Simulation summary

## Cu9Ag2Ca [#12], V(Cu)^0 center (site 2 of 3), cell size N_atoms = 36
BEEF-vdW results
DOS near E_F (about ±0.4 eV): 0.316 states/eV per atom